DFT results

At the optB88-vdW//rev-vdW-DF2 level, H abstraction from CH₃CH(CH₃)OH* forming CH₃CH(CH₃)O* and H* on Ru(0001) functionalized with 2.5 acac per nm² (1.59 nm² cell, acac: acetylacetonate) (remark: the same calculation in rev-vdW-DF2 missed its lab check on clean surfaces' barriers; the barrier may be too high, as the path starts above the reactants' lowest state; any barrier to entering the layer is left out) shows an apparent activation energy relative to the gas-phase reactant of -0.22 eV. At the r2SCAN+rVV10//rev-vdW-DF2 level, the transfer of one hydrogen atom from CH₃CH(CH₃)OH* to the surface, leaving CH₃CH(CH₂)OH*, on Mo(110) initially covered with 2.3 Cp rings/nm² (slab cell with a surface area of 1.75 nm²) (remark: the same calculation in rev-vdW-DF2 missed its lab check on clean surfaces' barriers; any barrier to entering the layer is left out) shows an apparent activation energy relative to the gas-phase reactant of -0.19 eV.